decomposition of adsorbed Rh(CH$_{2}$CHCH$_{2}$)(CO)$_{2}$ to adsorbed Rh(CO)$_{2}$ and CH$_{2}$CHCH$_{2}$ over the rhodium (211) surface with 1.9 preadsorbed CH$_{2}$CHCH$_{2}$ per square nanometer, periodic surface cell of 1.07 square nanometres / r²SCAN+rVV10//rev-vdW-DF2 (remark: the same calculation in rev-vdW-DF2 missed its lab check on clean surfaces' barriers; the layer rearranges into a higher form than its reference, and a lower one may exist; the clean surface was searched harder than the layer; the slab's lower magnetic state isn't used; the clean surface's value is doubtful) / energy of the transition state less that on the clean surface, both relative to the gas: 0.79 eV
amorphous phase of In-Ga-Zn-O with 1:2:1 cation stoichiometry, In atom (bonded to 6 O; 3.66 Å from the defect) at interstitial H (charge +1; as a hydroxyl; nearest metals Ga at 2.3 Å, In at 2.6 Å, Ga at 2.8 Å, Ga at 2.8 Å and Ga at 2.9 Å) / HSE06 on r²SCAN geometries (remark: such values missed their lab check, which had only other elements; a learned potential made the glass) / quadrupole coupling C_Q of ¹¹⁵In: 132 MHz